With LC-ωPBE-D3(BJ)/SMD//B3LYP-D4, we obtain for the H3PO4-promoted aqueous-phase hydrolysis of the Si-N linkage in the Si(NH2)3-NHSi(CH3)3 cluster representing SiCN (3 further explicit waters, etchant at 1 mol/L, associative path) (remark: this method missed its lab check; probably overstates the barrier, as another protonated group would leave first; another of the molecules may react from a side branch more easily; rough, as its top isn't a saddle; ωB97M-V's Si-N barriers are far below those from measured etch rates) a ΔG‡(25 °C, largest rise from reactants or any earlier minimum, incl. off-path) of 51.2 kJ/mol and a base-10 logarithm of the per-bond Eyring rate in s⁻¹ at 25 °C and an etchant concentration of 1 mol L⁻¹ of 3.8. With r2SCAN+rVV10, we obtain for a surface O atom (bonded to Ti; accepting 2 H bonds from O; 0.2 Å below the adsorbate-free surface's top heavy atom) beside reacted 1,3-dimethylimidazol-2-ylidene (turned into C5H9N2 (with H from the slab, with no bond to the surface)) on hydroxyl-covered anatase TiO2(001) with a terminal OH density of 4.7 × 10¹⁴ cm⁻² (coverage 0.78 per nm²) (remark: the real surface's full reconstruction is left out; other products may be lower) a bond distance R(O–Ti) of 1.70 Å and a shortest H···acceptor distance among hydrogen bonds accepted from O of 1.56 Å. Calculations on an In atom (bonded to 6 O; 2.63 Å from the defect) at interstitial H (charge +1; as a hydroxyl; nearest metals Ga at 2.3 Å, In at 2.4 Å, In at 2.6 Å, Ga at 2.7 Å and In at 2.9 Å) in amorphous In-Ga oxide (In:Ga = 1:2) with LAK on r2SCAN geometries (remark: such values missed their lab check, which had only other elements; a learned potential made the glass) yield an indium-115 quadrupolar coupling C_Q of -140 MHz. With RPBE on r2SCAN geometries, we obtain for one impact of a neutral 25 eV Ar atom on Si(100)-2×1 fully covered by Br-Si-Si-Br dimers (incident along the normal, aimed at a point 0.1 Å from the middle of the widest gap between the top atoms, on a line that passes 1.90 Å from Si 1.2 Å below the top and 0.15 Å from Si 2.5 Å below the top, slab at 0 K, at the moment of the greatest force on the projectile) (remark: not checked against measurements; one trajectory, not a mean) a potential energy V (zero for the slab at rest with the projectile far away) of 14.31 eV. Calculations on C on O's site next to C on O's site in monoclinic ZrO2 in P21/c (charge -1, spin 1/2, on the O site with 4 Zr at a mean 2.21 Å and the O site with 3 Zr at a mean 2.09 Å, about C1 symmetry, nucleus: Zr with 6 O at 2.03 to 2.51 Å and 1 C at 2.26 Å, 2.26 Å from the atom with the most spin) with PBEsol on HSE06 geometries (remark: hardly checked against measurements for such a metal; this charge is never the stable one; the orbital term is left out, and may be large; the isotropic part lacks core polarization) yield a ⁹¹Zr dipolar hyperfine term T (A∥ = a_iso + 2T) of 4.03 MHz. With HSE06//r2SCAN+rVV10, we obtain for the reaction HBr(g) → HBr(surface, split or whole) on m-WO3(001), initially bare, θ(HBr) = 2.8 nm⁻² (1.08 nm² cell) (remark: not checked against measurements) an integral reaction energy at this coverage, averaged from zero coverage of -0.49 eV and a mean ΔE_rxn from 1.8 nm⁻² up to this coverage of -0.53 eV. With HISS + transition-state theory with r2SCAN prefactors, we obtain for H interstitial in 3:1:2 (In:Sn:Zn) amorphous In-Sn-Zn oxide (145-atom sample no. 5) (remark: a learned potential made the glass; the activation energy is too high, to judge by measurements on In-Ga-Zn oxides) a base-10 logarithm of the defect diffusivity in cm²/s at 100 °C in the +1 charge state of -19.2, a base-10 logarithm of the defect diffusivity in cm²/s at 200 °C in the +1 charge state of -15.2, a base-10 logarithm of the defect diffusivity in cm²/s at 300 °C in the +1 charge state of -12.7 and a base-10 logarithm of the defect diffusivity in cm²/s at 400 °C in the +1 charge state of -11.1. Calculations on a complex of Sc at the Si position and O in an interstitial position in 4H-carborundum (4H polytype, charge +1, spin 1, on the quasi-cubic site of Si, about C1 symmetry, nucleus: Sc with 1 O at 2.03 Å and 5 C at 2.08 to 2.63 Å, part of the defect, 2.48 Å from the atom with the most spin) with r2SCAN on HSE06 geometries (remark: transition-metal guests' couplings missed their lab check; the ground state is unsure; the orbital term is left out, and may be large) yield an isotropic ⁴⁵Sc hyperfine coupling constant A_iso of -0.33 MHz and a ⁴⁵Sc dipolar hyperfine coupling constant T (A∥ = a_iso + 2T) of 14.8 MHz. Calculations on the reaction Zr(CH3O)(MeCp)2(CH3)(g) + 2 [AlCl3]2(g) + 5/2 H2(g) → ZrAl3(s) + Al(CH3)Cl2(g) + 2 cyclo[C(CH2)CHCHCHCH](g) + CO(g) + 10 HCl(g) with optB88-vdW//rev-vdW-DF2 (remark: this method missed its lab check, putting depositions too far uphill) yield a ZPE-uncorrected reaction energy (electronic energies only) of 19.21 eV, a ΔG at 200 °C with each gas at 1 bar of 12.49 eV, a ΔG at 300 °C with each gas at 1 bar of 11.25 eV and a ΔG at 400 °C with each gas at 1 bar of 10.01 eV. With r2SCAN on HSE06 geometries, we obtain for Zn at the Hf position in hafnium zirconate in Pc, no. 7 (polar orthorhombic phase, Hf and Zr in alternate (001) planes, charge -1, spin 1/2, about C1 symmetry, nucleus: Zr with 7 O at 2.01 to 2.28 Å, 2.28 Å from the atom with the most spin) (remark: this charge is never the stable one) an e²qQ/h (⁹¹Zr) of -34.1 MHz and a Voronoi spin population of the atom of -0.011 electrons. With r2SCAN+rVV10//rev-vdW-DF2, we obtain for HCOOH* dissociation to COOH* and H* on the Ru(10-15) surface with 1.8 preadsorbed EtCp ligands per nm² (1.69 nm² cell) (remark: not checked against measurements; an adsorbed state may be short-lived) a ΔE_rxn (species adsorbed separately) of -0.77 eV. With rev-vdW-DF2, we obtain for atomic H adsorbed on Ru/Si-terminated CsCl-type RuSi(110) precovered with 3.1 PF3 per nm² (0.97 nm² cell) (remark: this method missed its lab check on clean surfaces) a formation energy E_f with respect to gaseous H2 of -0.23 eV and a change in E_ads with respect to the pristine surface (positive = less strongly bound) of -0.01 eV. With rev-vdW-DF2, we obtain for the dissociation of adsorbed Al(CH3)3 into adsorbed Al(CH3)2 and CH3 on the Al/Sc-terminated Al3Sc(111) surface bearing 7.7 Br atoms per nm² (1.16 nm² cell) (remark: this method missed its lab check on clean surfaces' barriers) an activation barrier relative to the adsorbed reactant of 1.68 eV and an apparent activation barrier, referenced to the gas-phase reactant of 1.22 eV. Calculations on an F atom (bonded to Si; one of 2 alike) of intact adsorbed SiF4 on fluorinated monoclinic HfO2(001) with 7.6 × 10¹⁴ bridging F atoms/cm² (coverage 0.95 per nm²) with r2SCAN ΔSCF on r2SCAN+rVV10 geometries (remark: its lab check passed, but had no case like this; one of several forms of this termination; the surface is metastable, as it has a lower form; at best metastable, as a reacted form is lower) yield a F 1s binding energy (referenced to the vacuum level of the adsorbate-free surface, calibrated to one measured line) of 692.18 eV. With rev-vdW-DF2, we obtain for the band of the O-H stretch of weakly hydrogen-bonded OH bonded to Hf and Si (one mode per cell) at the reacting site after the step O-HfBr3* + NH3 → O-HfBr2(NH2)* + HBr (earlier: HfBr4 binds at O-H and loses Br as HBr) on hydroxylated (101) face of α-cristobalite SiO2 with 4.9 OH nm⁻² present as single silanols (1.6 nm² cell) (remark: the product may have lower forms) a bond length averaged over the stretching bonds of 0.981 Å. Calculations on an O atom (bonded to 2 In and 1 Zn; 3.77 Å from the defect) at interstitial H (charge +1; as a hydroxyl; nearest metals Zn at 2.3 Å, In at 2.4 Å, In at 2.4 Å, In at 2.6 Å and In at 3.7 Å) in amorphous ternary oxide containing indium and zinc in a mole ratio of 5 to 1 with LAK on r2SCAN geometries (remark: such values missed their lab check; a learned potential made the glass; the sign means little, as η is near 1) yield a C_Q (e²qQ/h) of ¹⁷O of -3.58 MHz. Calculations on Ti_3 cluster on TiN(111) with NH at 100% of the next-layer N sites (lowest form found, including any reaction with the surface) with RPBE (remark: the same calculation in r2SCAN+rVV10 missed its lab check; it reacts with the surface, and a lower structure may well be missing; an idealized termination) yield an Eb/n relative to isolated adatoms (positive = attractive) of 0.31 eV. With HSE06 on r2SCAN geometries, we obtain for an O atom (bonded to 1 In and 2 Ga; 2.95 Å from the defect) at an O vacancy holding one H (charge -1; as H on metal; the missing O was bonded to 1 In, 1 Ga and 1 Zn; nearest metals Ga at 1.5 Å, In at 1.8 Å, Zn at 2.3 Å, In at 3.4 Å and Ga at 3.6 Å) in amorphous In-Ga-Zn oxide (In:Ga:Zn = 1:4:1) (remark: such values missed their lab check; a learned potential made the glass; metals trap two of the electrons, and in HSE06 such forms are almost never as stable as charge +1) a C_Q (e²qQ/h) of ¹⁷O of 5.14 MHz. Calculations on Al on Si's site next to N on O's site in Si2N2O in Cmc21 (in its lowest form at each charge) with DD-r2SCAN (remark: not checked against measurements) yield an Ω_rel at q = 0 of 10.3 Å3. With r2SCAN, we obtain for an O atom (bonded to 1 In and 3 Zn; 2.72 Å from the defect) at interstitial H (charge -1; as H on metal; nearest metals Zn at 1.6 Å, In at 1.9 Å, Zn at 2.2 Å, Zn at 3.1 Å and In at 3.2 Å) in amorphous ternary oxide containing indium and zinc in a mole ratio of 1 to 5 (remark: such values missed their lab check; a learned potential made the glass; usually not the lowest form at this charge; includes a lasting rearrangement of the glass) a C_Q (e²qQ/h) of ¹⁷O of 1.67 MHz and an EFG tensor asymmetry of 0.89. Calculations on an O atom (neighbours Ga at 1.82 Å (which has 4 O), In at 2.09 Å (6 O), In at 2.09 Å (5 O)) in amorphous In-Ga-Zn oxide (In:Ga:Zn = 3:1:1) (defect-free, quenched sample 7, 1 eV broadening, energy scale calibrated to ZnO's measured peak) with r2SCAN with half a core hole (remark: not checked against measurements; a learned potential made the glass) yield a X-ray absorption cross-section σ at O K-edge peak 1 of 2 of 0.96 Mb and an O K-edge XAS peak cross-section (peak 2 of 2) of 1.12 Mb. With rev-vdW-DF2, we obtain for the band of the Ga-C stretch of CH3 bonded to Ga (one mode per cell) at the reacting site after the step GaMe3 → GaMe2* + Me* on Mo(110) (clean) (1.1 nm² cell) (remark: such values missed their lab check in r2SCAN+rVV10; the product may have lower forms) a band position (harmonic approximation) of 528 1/cm. With RPBE on r2SCAN+rVV10 geometries, we obtain for a Pca2_1 Hf0.5Zr0.5O2(111) ferroelectric capacitor with Ir(111) electrodes under short-circuit boundary conditions (6 cation planes thick, ordered alloy, fcc Ir strained to fit the film, abrupt single-domain model, polarization counted from cubic fluorite, polarized from bottom to top, with one O vacancy just under cation plane 2 from the bottom (by its place in the cubic fluorite), on a site that is threefold in the bulk, one per 45 Å², neutral cell) (remark: not checked against measurements; includes a local reversal of the film's polarization; the defect may be spread over several sites) an uncorrected vacancy formation energy referenced to O2 at 0 K of 3.85 eV. Calculations on the reaction B(C2H5)3(g) + NH2* → NH(B(C2H5)2)* + C2H6(g) (exchange with a surface group; the two bonds swap partners) at a surface Ga atom on GaN(0001) surface with spectator H adatoms away from the reaction site (H on three top atoms in four, a neighbouring Ga bears H, 1.05 nm² cell) with r2SCAN+rVV10 (remark: not checked against measurements; the surface rearranged as it relaxed) yield an adsorption energy before reaction, E(adsorbed) − E(separated) of -1.12 eV, a reaction energy after desorption of the gaseous product, relative to the separated reactants of -0.99 eV, an energy of reaction from isolated reactants to adsorbed products, before any product desorbs of -1.54 eV and an energy needed to release the adsorbed product into the gas phase of 0.55 eV.